DFT results

Within r2SCAN, Zn6RuCa2 (space group #164) is found to have a mean atomic volume of 17.9 Å3/atom.

Within optB88-vdW, Ga3Cu2Zr2 (space group #11) is found to have an electronic density of states near the Fermi level (within about 0.4 eV) of 0.386 states/eV per atom.

A neutral Au interstitial in Au8Pd3 (space group #12) (33-atom supercell, Au-rich conditions) was studied in r2SCAN, where its formation energy E_f equals 3.74 eV.

Within r2SCAN, FeWV2 (space group #225) is found to have a lattice constant a of 5.924 Å, a volumetric mass density of 10.91 g cm⁻³, an avg. NN distance rNN of 2.565 Å and a minimum interatomic distance of 2.565 Å.

MoNb7 (space group #123) was studied in HISS, where its electronic density of states near the Fermi level (within about 0.4 eV) equals 1.053 states/eV per atom.

Within PBEsol+D3(BJ), a neutral missing In atom (site 7 of 8) in In8N5As3 (space group #156) (48-atom host supercell, chemical potentials taken from the elemental phases) (remark: doubtful: it includes the strain energy of another functional's geometry) is found to have a formation energy E_f of 3.79 eV.

The (100) surface of Rh4Pt (space group I4/m) (9.0 Å film) was studied in r2SCAN+SOC, where its work function equals 4.82 eV.

Within HSE06, Al3Zn(010) surface (space group #12) (7.0 Å thick layer) is found to have a work function of 4.07 eV.

Au incorporated on the Ni sublattice (site 2 of 2) in Al4Ni3Co (space group #47) (site fraction 1/12) was studied in HSE03 (remark: doubtful: the cells may be in different spin or electronic states, so their differences needn't come from the stated change), where its electronic density of states near the Fermi level (within about 0.4 eV) equals 0.294 states/eV per atom and its M_tot per cell equals 6.612 μB.

A (001) film of SrPtIn (about 14 Å thick (on the ordered crystal's own axes), with Au for the outermost Pt) was studied in HSE06, where its work function equals 3.52 eV.

Within r2SCAN+SOC, Mo2C(010) surface (space group #58) (13.0 Å thick layer) (remark: doubtful: it includes the strain energy of another functional's geometry) is found to have a surface formation energy of 3.11 J/m².

NiCoSi (space group #62) was studied in PBEsol+DMFT, where its highest long-lived on-site d-electron moment in the paramagnetic (PM) phase equals 0.270 μB, its largest instantaneous d-shell moment m_inst equals 1.384 μB and its mass enhancement m*/m equals 1.475.

A neutral C vacancy in CsCoC4O4 (space group I-4) (40-atom cell) was studied in GW (G0W0 from r2SCAN), where its calculated largest eigenvalue gap in the neighborhood of the Fermi level equals 4.787 eV and its calculated energy gap between occupied and unoccupied states equals 4.787 eV.

A sheet of Ti3VTe8 (space group R-3m) (2 layers) was studied in r2SCAN, where its work function equals 5.08 eV.

Pd4Se (space group #43) was studied in r2SCAN, where its electronic density of states near the Fermi level (within about 0.4 eV) equals 0.633 states/eV per atom.

FePt6 (space group Immm) was studied in PBEsol, where its volumetric mass density equals 19.91 g cm⁻³, its avg. NN distance rNN equals 2.691 Å, its lattice constant a equals 2.736 Å, its b equals 3.856 Å, its c lattice constant equals 19.39 Å and its mean interatomic distance between platinum and its 12 nearest neighbouring atoms equals 2.750 Å.

In incorporated on the Mo sublattice (site 2 of 2) in TaMo2VS8 (space group #25) (site fraction 1/4) was studied in r2SCAN+rVV10, where its lattice constant a equals 3.290 Å, its b equals 12.21 Å, its c lattice constant equals 5.651 Å, its mean distance between the dopant and its 6 nearest neighbours equals 2.568 Å and its ΔV_atom/V_atom equals 3.656 %.

Within r2SCAN+SOC, Mg substituting for Zn in RhPt3Zn4 (space group P4/mmm) (1 in 16) is found to have an electronic density of states near the Fermi level (within about 0.4 eV) of 0.231 states/eV per atom.

PbGa20N9P12 (space group #8) was studied in HSE06, where its calculated energy gap between occupied and unoccupied states equals 0.000 eV.

Ni2TbP2(100) surface (space group #139) (5.7 Å thick layer) was studied in PBEsol+SOC, where its surface formation energy equals 1.76 J/m².

Within LDA+SOC, Zr substituting for Ca in CaLaAl2Si2 (space group P-3m1) (1 in 4) is found to have a substitution energy E_sub of -0.08 eV.

Within HSE06, BaTeSe(100) surface (space group #44) (8.7 Å thick layer) is found to have a calculated band gap of 0.00 eV.

A neutral Al-on-In antisite defect (site 2 of 3) in Al3Ga2In3As8 (space group #8) (48 atoms/cell) was studied in HSE06, where its calculated largest eigenvalue gap in the neighborhood of the Fermi level equals 1.029 eV and its calculated energy gap between occupied and unoccupied states equals 1.029 eV.

A neutral Zn-on-Cu antisite defect (site 1 of 4) in Ga2ZnCu9 (space group #123) (48-atom host supercell, chemical potentials taken from the elemental phases) was studied in HSE06 (remark: doubtful: it includes the strain energy of another functional's geometry), where its formation energy E_f equals 0.07 eV.